According to DFT (r2SCAN), LaSc5In6 [Immm] has a number of 5s electrons per indium atom in filled states of 1.2, a band center ε_5s − EF of occupied In states of -5.96 eV, a number of 5p electrons per indium atom in filled states of 2.3 and a band center ε_5p − EF of occupied In states of -2.52 eV.
According to DFT (r2SCAN), LiBaScS3 [Cmcm] has a number of 5p electrons per barium atom in filled states of 6.0, an occupied Ba 5p band centre relative to the VBM of -12.12 eV, a number of 3d electrons per scandium atom in filled states of 1.6, a number of 3p electrons per sulfur atom in filled states of 5.1 and an occupied S 3p band centre relative to the VBM of -1.83 eV.
According to DFT (r2SCAN), Ce3NiPt2Pb2Sn [Amm2] has a number of 5d electrons per platinum atom in filled states of 8.9, a band center ε_5d − EF of occupied Pt states of -3.56 eV, a number of 6s electrons per lead atom in filled states of 1.5, a band center ε_6s − EF of occupied Pb states of -8.97 eV, a number of 6p electrons per lead atom in filled states of 2.7 and a band center ε_6p − EF of occupied Pb states of -2.68 eV.
According to DFT (r2SCAN), Ag3Au2Zn8 [R-3m] has a number of 4d electrons per silver atom in filled states of 9.9, a band center ε_4d − EF of occupied Ag states of -5.09 eV, a number of 5d electrons per gold atom in filled states of 9.8, a band center ε_5d − EF of occupied Au states of -4.85 eV, a number of 3d electrons per zinc atom in filled states of 10 and a band center ε_3d − EF of occupied Zn states of -7.88 eV.
At the r2SCAN+rVV10 level, Na2LiBiI6 [R3] shows a number of 6s electrons per bismuth atom in filled states of 2.0, an occupied Bi 6s band centre relative to the VBM of -9.87 eV, a number of 6p electrons per bismuth atom in filled states of 2.3, a number of 5p electrons per iodine atom in filled states of 5.5 and an occupied I 5p band centre relative to the VBM of -1.10 eV.
According to DFT (r2SCAN), Zn2Ga5 [C2/c] has a number of 3d electrons per zinc atom in filled states of 9.9, a band center ε_3d − EF of occupied Zn states of -7.78 eV, a number of 4s electrons per gallium atom in filled states of 1.3, a band center ε_4s − EF of occupied Ga states of -5.86 eV, a number of 4p electrons per gallium atom in filled states of 2.2 and a band center ε_4p − EF of occupied Ga states of -4.13 eV.
At the DFT (r2SCAN) level, Na3Mn2TaSe6 [C2/m] shows a number of 3d electrons per manganese atom in filled states of 5.3, an occupied Mn 3d band centre relative to the VBM of -2.93 eV, a number of 5d electrons per tantalum atom in filled states of 3.4, a number of 4p electrons per selenium atom in filled states of 4.9 and an occupied Se 4p band centre relative to the VBM of -2.78 eV.
According to DFT (r2SCAN), BaTaS3 [Pnma] has a number of 5p electrons per barium atom in filled states of 6.0, a band center ε_5p − EF of occupied Ba states of -13.83 eV, a number of 5d electrons per tantalum atom in filled states of 3.9, a number of 3p electrons per sulfur atom in filled states of 4.9 and a band center ε_3p − EF of occupied S states of -4.04 eV.